Bi-doped Σ9 (221)[1-10] symmetric tilt grain boundary of fcc Al (areal solute density 1/0.96 nm⁻²) was studied in PBEsol (remark: the same calculation in r2SCAN missed its lab check), where its impurity segregation energy from substitutional solution in bulk aluminum, energetically most favourable site (negative if bound) equals -0.72 eV.